DFT results

With DFT-r2SCAN, we obtain for cubic Zr$_{6}$Rh$_{16}$Si$_{7}$ (Fm$\bar{3}$m, no. 225) (species: Si) an energy given off on taking up solid Si of 1.38 eV per Si atom and a mass that the first step takes up as Si of 2.1 %.
Calculations on ecandrewsite (zinc metatitanate) with DFT-r2SCAN (remark: the crystal is unstable) yield an energy given off on taking up solid Si of 2.65 eV per Si atom.